First-principles data

Compound & Space group & Case & Method & Result & lab value \\
\hline
orthorhombic NbW5 & Cmmm & - & DFT (PBEsol) & length of lattice vector a 3.167 Å; lattice constant b 4.482 Å; c lattice constant 13.47 Å; mass density 17.57 g/cc; average nearest-neighbor distance 2.725 Å; shortest W–X distance (X in the first shell) 2.719 Å & - \\
tetragonal vanadium dioxide (VO2) & I4/m & ferromagnetic & DFT (PBE) & length of lattice vector a 10.12 Å; c lattice constant 2.853 Å; mass density 3.768 g/cc; average nearest-neighbor distance 1.854 Å & VO2 (P21/c): density 4.654 g/cm³; VO2 (VO2 (A_H), I4/m): a = 8.476, c = 3.824 Å \\